Al6P3AsSb2 in P3m1 by PET-OMAD-S (machine-learned potential) => modulus of rigidity (Hill average) 32.45 GPa, VRH Young's modulus 83.74 GPa, second-order elastic constant C11 111.4 GPa, second-order elastic constant C12 45.14 GPa, second-order elastic constant C13 38.54 GPa, second-order elastic constant C33 132.6 GPa